CaMgFeH6 [P-3m1] by DFT (PBE) -> density 2.50 g/cm³, energy above competing phases 131 meV/atom, cohesive energy 2.72 eV/atom
(POCl3)(PO2Cl3) [P1] by r²SCAN+D4 -> calculated least direct gap 4.02 eV
Ca2Cu2Ga [Immm] by r2SCAN meta-GGA -> density 4.49 g/cm³, energy above competing phases -12 meV/atom, cohesive energy 3.26 eV/atom, states at Fermi level 0.419 per eV per atom
MnV2O6 [I4/mmm] by DFT (PBE) -> formation energy -2.21 eV per atom [experiment: MnV2O6 (C2/m): formation enthalpy -477.9 kcal/mol (powder, 298.15 K, from the elements, solution calorimetry)]